Calculations on the (100) face of PtNi3 in I4/mmm, no. 139 (slab thickness = 7.2 Å) with HSEsol yield a theoretical band gap of 0.00 eV.
Calculations on HfZr2TiN4 in P4mm with r²SCAN yield a volume of 11.4 Å³ per atom.
Calculations on NbMo3As6 in Cm, no. 8 with HSE06 yield a theoretical band gap of 0.00 eV.
Calculations on the (001) surface of IrPtGe2 in P21/m (12.4 Å film) with HSE06 yield a work function of 4.45 eV.